First-principles data

NbWMo$_2$Si$_8$ in I4/mmm, Nb$_\text{Mo}^{0}$, supercell size: 24 atoms, reference: pure elements | MS2 (remark: doubtful: it includes the strain energy of another functional's geometry) | formation energy: 0.1 eV
Mg$_3$TiTa$_3$N$_8$ in R-3m, v$_\text{N}^{0}$ (6-fold site), supercell size: 30 atoms, reference: pure elements | OFR2 (remark: doubtful: it includes the strain energy of another functional's geometry) | formation energy: 3.8 eV
SrPt$_5$Sb in P-1, v$_\text{Sb}^{0}$, supercell size: 42 atoms, reference: pure elements | r2SCAN-L (remark: doubtful: it includes the strain energy of another functional's geometry) | formation energy: 2.6 eV
Ti$_2$Sn$_2$S$_5$Se$_3$ in Cm, Sn$_\text{Se}^{0}$ (next to 2 Sn and 1 Ti), supercell size: 24 atoms, reference: pure elements | r²SCAN | formation energy: 0.0 eV
Y$_6$Rh$_5$Pd in Cmmm, Pd$_\text{Rh}^{0}$ (site 2 of 3), supercell size: 36 atoms, reference: pure elements | HSE06 (remark: doubtful: it includes the strain energy of another functional's geometry) | formation energy: 0.0 eV
Cd$_3$Hg$_3$S$_5$Te in P3m1, Te$_\text{i}^{0}$, supercell size: 36 atoms, reference: pure elements | PBEsol | formation energy: 1.6 eV
Y$_8$S$_7$ in I4/mmm, v$_\text{Y}^{0}$ (site 3 of 3), 30-atom simulation cell, S-rich chemical potentials | PBEsol | formation energy: -1.9 eV
ZrFeGa$_5$ in P4/mmm, v$_\text{Fe}^{0}$, supercell size: 28 atoms, reference: pure elements | r2SCAN+rVV10 | formation energy: 0.4 eV